Calculations on the reaction LaBr3* → La vacancy + LaBr3(g) at a top La atom (originally bonded to 8 Cl) on LaCl3 (10-10) (surface unit cell of 1.96 nm²) with rev-vdW-DF2//r2SCAN+rVV10 (remark: not checked against measurements) yield an energy cost of releasing the etch product from the surface into the gas phase of 4.53 eV.
With RPBE//r2SCAN+rVV10, we obtain for the reaction Zr(hfac)4* → Zr vacancy + Zr(hfac)4(g) at a top Zr atom (originally bonded to 6 F) on amorphous-phase ZrF4 (surface unit cell of 1.39 nm²) (remark: not checked against measurements; a state may be metastable; crowded by its periodic images; one site of one small amorphous model) an energy cost of releasing the etch product from the surface into the gas phase of -2.99 eV.
Calculations on the reaction Mn(Me2amd)2* → Mn vacancy + Mn(Me2amd)2(g) (Me2amd = N,N'-dimethylacetamidinate) at a top Mn atom (originally bonded to 5 Cl) on MnCl2 (10-14) (surface unit cell of 1.58 nm²) with r2SCAN+rVV10 (remark: not checked against measurements) yield an energy cost of releasing the etch product from the surface into the gas phase of 2.86 eV.
With r2SCAN+rVV10, we obtain for the reaction GaCl3(PEt3)2* + 3 H* (on O) → Ga vacancy holding 3 H + GaCl3(PEt3)2(g) at a top Ga atom (originally bonded to 3 O) on bare β-Ga2O3(010) (1.37 nm² cell) (remark: not checked against measurements; a state may be metastable; crowded by its periodic images; the surface is metastable, as it has a lower form) an energy cost of releasing the etch product from the surface into the gas phase of 3.07 eV.
With RPBE//r2SCAN+rVV10, we obtain for the reaction Al(CF3COO)2* + F* → Al vacancy + AlF(CF3COO)2(g) at a top Al atom (originally bonded to 3 F and 3 O) on (0001) surface of fluorinated α-Al2O3, 10.2 F atoms/nm² (on a reconstructed surface, cell area 1.37 nm²) (remark: not checked against measurements; the surface has many rebuilt forms, and lower ones may exist) an energy cost of releasing the etch product from the surface into the gas phase of 3.21 eV.
Calculations on the reaction Zn(TMEDA)* + 2 F* → ZnF2(TMEDA)(g) (TMEDA = tetramethylethylenediamine) at the added Zn atom (originally bonded to 5 F) on ZnF2(110) with an extra ZnF2 formula unit (surface unit cell of 1.65 nm²) with rev-vdW-DF2//r2SCAN+rVV10 (remark: not checked against measurements) yield an energy cost of releasing the etch product from the surface into the gas phase of 2.66 eV.
With RPBE//r2SCAN+rVV10, we obtain for the reaction Cu(py)2* + Cl* → Cu vacancy + CuCl(py)2(g) (py = pyridine) at a top Cu atom (originally bonded to 3 Cl) on CuCl(110) (1.60 nm² cell) (remark: not checked against measurements; the whole slab distorted, so it may not be the real surface) an energy cost of releasing the etch product from the surface into the gas phase of -0.16 eV.
Calculations on the reaction Al(OH)2* + F* → Al vacancy + AlF(OH)2(g) at a top Al atom (originally bonded to 5 F) on (01-12) surface of α-AlF3 at its pentacoordinate site (surface unit cell of 1.92 nm²) with HSE06-D3(BJ)//r2SCAN+rVV10 (remark: not checked against measurements) yield an energy cost of releasing the etch product from the surface into the gas phase of 5.88 eV.
With RPBE//r2SCAN+rVV10, we obtain for the reaction In(dmae)* + 2 F* → In vacancy + InF2(dmae)(g) (dmae = 2-dimethylaminoethoxide) at a top In atom (originally bonded to 6 F) on InF3 (01-12) (surface unit cell of 1.17 nm²) (remark: not checked against measurements) an energy cost of releasing the etch product from the surface into the gas phase of 2.66 eV.
With rev-vdW-DF2//r2SCAN+rVV10, we obtain for the reaction Mg(N2H4)* + 2 F* → Mg vacancy + MgF2(N2H4)(g) at a top Mg atom (originally bonded to 5 F) on MgF2 (110) (surface unit cell of 1.58 nm²) (remark: not checked against measurements) an energy cost of releasing the etch product from the surface into the gas phase of 6.09 eV.
With RPBE//r2SCAN+rVV10, we obtain for the reaction Mg(SCH3)2* + 2 H* (on O) → Mg vacancy holding 2 H + Mg(SCH3)2(g) at a top Mg atom (originally bonded to 5 O) on clean (100) surface of MgO (surface unit cell of 1.41 nm²) (remark: not checked against measurements; a state may be metastable) an energy cost of releasing the etch product from the surface into the gas phase of 1.97 eV.
With HSE06-D3(BJ)//r2SCAN+rVV10, we obtain for the reaction Sn(C2H5)3* + F* → Sn vacancy + SnF(C2H5)3(g) at a top Sn atom (originally bonded to 5 O and 1 F) on fluorinated rutile SnO2(110), with 9.3 F per nm² (1.29 nm² cell) (remark: not checked against measurements; a state may be metastable; sensitive to the slab's thickness) an energy cost of releasing the etch product from the surface into the gas phase of 2.53 eV.